DFT results

At the MACE-MPA-0 (machine-learned potential) level, Ga5Al5C6As2 in P3m1 shows a lowest zone-center optical phonon frequency (negative if imaginary) of 29.08 cm⁻¹.
At the PBEsol level, gamma-CuBr (+2% biaxial strain in the (111) plane) shows an electron effective mass of 0.11 m₀. Measurements on unstrained CuBr (zinc blende, F-43m) find an electron mass of 0.21 m_e.
At the revPBE level, WNb3 in Pmma (on the lattice of WMo3) shows a computed band gap Eg of 0.00 eV.
At the PBE level, Ag3CuI4 in P-43m shows a lattice constant a of 6.485 Å, a mass density of 5.447 g cm⁻³, an average nearest-neighbor distance of 2.730 Å, a shortest Ag nearest-neighbour distance of 2.865 Å and a longest center-to-vertex distance in the Ag coordination polyhedron of 2.865 Å.
At the CHGNet 0.3.0+D3(BJ) (machine-learned potential) level, Mo2TeS3 in Cm shows a V/N of 18.5 A^3/atom.
According to r²SCAN, TiTaMo4 in Amm2 (+0.8% uniaxial strain along [001]) has a density of states within about 0.2 eV of the Fermi energy of 0.631 states/eV per atom.
At the HSE06@PBE level, MgBe2P2 in P-3m1 (-2.4% uniaxial strain along [11-20]) shows a computed band gap Eg of 1.03 eV.
According to PBEsol, CuBiOTe in P4/nmm has a V/N of 19.0 A^3/atom.